Calculated properties

| Compound | Space group | System | Theory | Remark | Result |
|---|---|---|---|---|---|
| non-crystalline In–Ga–Zn oxide with [In]:[Ga]:[Zn] = 1:4:1 | - | Zn atom (bonded to 4 O; 3.17 Å from the defect) at an O vacancy holding two H (charge 0; as two H on metals; the missing O was bonded to 1 In, 1 Ga and 1 Zn; nearest metals Zn at 2.1 Å, Ga at 2.2 Å, In at 2.6 Å, Ga at 2.8 Å and Zn at 3.1 Å) | HSE06 on r²SCAN geometries | such values missed their lab check; a learned potential made the glass | quadrupole coupling C_Q of ⁶⁷Zn 31.2 MHz |
| SiF$_{3}$* → SiF$_{2}$* + F* on Pt(111) | - | - | harmonic transition-state theory on rev-vdW-DF2 | this method missed its lab check on barriers | log10 of the forward rate constant in s⁻¹ (200 °C) -5.5; log10 of the forward rate constant in s⁻¹ (300 °C) -2.3; log10 of the forward rate constant in s⁻¹ (400 °C) -0.1; log10 of the backward rate constant in s⁻¹ (300 °C, per site at unit coverages) 10.6 |
| reaction Ru(chd)(CO)3* → Ru(chd)(CO)2* + CO* on Al-terminated RuAl(100) precovered with 1.2 chd per nm² | - | 1.61 nm² cell, chd: 1,3-cyclohexadiene | RPBE//rev-vdW-DF2 | the saddle has no imaginary mode on a rigid slab; any barrier to entering the layer is left out; DFT didn't follow the whole path | energy of the transition state relative to the gas-phase reactant 1.72 eV |
| beta-Ga$_{2}$O$_{3}$ | C2/m | beryllium–titanium complex (Be$_{Ga}$–Ti$_{Ga}$), charge +1, spin 1/2, on the Ga site with 4 O at a mean 1.84 Å and the Ga site with 6 O at a mean 2.00 Å, about Cs symmetry, nucleus: O with 1 Be at 1.59 Å and 2 Ga at 1.83 to 1.94 Å, 2.68 Å from the atom with the most spin, mean of 2 alike | PBEsol on HSE06 geometries | - | isotropic ¹⁷O hyperfine coupling a -4.36 MHz; axial ¹⁷O hyperfine coupling b (A∥ = a + 2b) -13.5 MHz; quadrupole coupling eQVzz/h of ¹⁷O 4.26 MHz; net spin on the atom (in its Voronoi cell) 0.086 electrons |
| uncovered (100) face of Si$_{0.5}$Ge$_{0.5}$, reconstructed into asymmetric dimers with primitive (2×2) periodicity | - | O atom (bonded to C, and to Si of the surface) of intact adsorbed HCOOH, coverage 0.82 per nm² | r²SCAN on r²SCAN+rVV10 geometries | one random arrangement of the alloy | Bader charge of O (ground state) -1.35 e |
| Mo | Im$\bar{3}$m | ordered alloy with titanium at a site fraction x = 1/16 on the molybdenum sublattice, neutral Mo15Ti cell of symmetry Pm-3m, in tension along [100], other stresses relaxed | r²SCAN | - | transverse strain (along [010], at 15% tensile strain) -4.0 %; transverse strain (along [010], at 17.5% tensile strain) -4.9 % |
| NbSi2 | P6222 | Pd migration by the vacancy mechanism, on Nb's site, paired with a vacancy of Nb | PBEsol on r²SCAN geometries | not checked against measurements | solute-vacancy binding energy (positive if they attract) 0.23 eV |
| insertion BBr$_{3}$(g) + SiHCl(g) → BBr$_{2}$SiHBrCl(g) | - | - | PBE0-D3(BJ)//ωB97X-D3(BJ) | - | reaction enthalpy at 298 K -218.3 kJ/mol |